Computed values

crystal & space group & case & theory & distance from the Zr atom to its nearest neighbour, O (charge +2) [Å] & displacement of the Zr atom from the lattice site (charge +2) [Å] \\
\hline
ZnInGaO4 & R3m & Zr_Zn & HSE06 & 1.98 & 0.05 \\